DFT results

Calculations on the reaction O-H* + Ge(OEt)4 → O-Ge(OEt)3* + EtOH (first ligand exchange) on (101) face of α-cristobalite (SiO$_2$) bearing 4.9 single silanols (≡Si–OH) per square nanometre (1.63 nm² supercell) with HSE06-D3(BJ)//r²SCAN+rVV10 yield a calculated gap of the thin slab with its surface states (before the step) of 7.75 eV, a highest occupied level of the slab (before the step, relative to vacuum) of -9.20 eV, a lowest unoccupied level of the slab (before the step, relative to vacuum) of -1.45 eV, a calculated gap of the thin slab with its surface states (at the transition state) of 6.51 eV, a calculated gap of the thin slab with its surface states (after the step, with any gaseous product gone) of 6.96 eV and a highest occupied level of the slab (after the step, with any gaseous product gone, relative to vacuum) of -7.93 eV.

With HSE06-D3(BJ)//r²SCAN+rVV10, we obtain for the etch step (*Si)SiCl3 → *SiCl + SiCl2(g) (SiCl2 leaving; once the site has reacted with 2 HCl) on Si$_{0.5}$Ge$_{0.5}$(100)(2×1) with two Cl per dimer (one on each atom) (reactive Si, pre-reaction bond lengths Cl 2.04, Cl 2.04, Cl 2.04, Si 2.38 Å, 2.04 Å and 2.38 Å bonds broken, 1.22 nm² supercell) (remark: includes the strain of a crowded layer; its k-points omit Γ, so the gap may be too wide; may include the relief of strain in an etched pit; one random arrangement of the alloy) a calculated gap of the thin slab with its surface states (after the step, with any gaseous product gone) of 2.09 eV, a highest occupied level of the slab (after the step, with any gaseous product gone, relative to vacuum) of -6.57 eV and a lowest unoccupied level of the slab (after the step, with any gaseous product gone, relative to vacuum) of -4.48 eV.

Calculations on the etch step (*Si)(*SiH)2Si• + CH2F2(g) → (*Si)(*SiH)2SiF + CH2F(g) (the dangling bond taking F from CH2F2) on slab of Si(110) whose top-layer atoms are each capped with one H (1.25 nm² surface cell) with HSE06-D3(BJ)//r²SCAN+rVV10 (remark: its k-points omit Γ, so the gap may be too wide) yield a calculated gap of the thin slab with its surface states (before the step) of 1.57 eV, a highest occupied level of the slab (before the step, relative to vacuum) of -5.28 eV, a lowest unoccupied level of the slab (before the step, relative to vacuum) of -3.71 eV, a calculated gap of the thin slab with its surface states (at the transition state) of 1.11 eV, a calculated gap of the thin slab with its surface states (after the step, with any gaseous product gone) of 2.51 eV and a highest occupied level of the slab (after the step, with any gaseous product gone, relative to vacuum) of -5.69 eV.

Calculations on the etch step (*Ge)GeF3 + H2O(g) → *GeH + GeF3(OH)(g) (H2O breaking the last Ge-Ge back bond; once the site has reacted with 2 F2) on Ge(100)-(2×1), with one F on each dimer atom (1.28 nm² cell) with HSE06-D3(BJ)//r²SCAN+rVV10 (remark: its k-points omit Γ, so the gap may be too wide) yield a calculated gap of the thin slab with its surface states (before the step) of 1.82 eV, a highest occupied level of the slab (before the step, relative to vacuum) of -7.82 eV and a lowest unoccupied level of the slab (before the step, relative to vacuum) of -5.99 eV.

With HSE06-D3(BJ)//r²SCAN+rVV10, we obtain for the reaction N-H* + SnCl4 → N-SnCl3* + HCl (first ligand exchange) on β-Si3N4(0001) with 6.0 NH2 and 6.0 NH per nm² (1.50 nm² cell) a calculated gap of the thin slab with its surface states (before the step) of 4.14 eV, a highest occupied level of the slab (before the step, relative to vacuum) of -4.87 eV, a lowest unoccupied level of the slab (before the step, relative to vacuum) of -0.73 eV, a calculated gap of the thin slab with its surface states (after the step, with any gaseous product gone) of 2.82 eV, a highest occupied level of the slab (after the step, with any gaseous product gone, relative to vacuum) of -5.62 eV and a lowest unoccupied level of the slab (after the step, with any gaseous product gone, relative to vacuum) of -2.81 eV.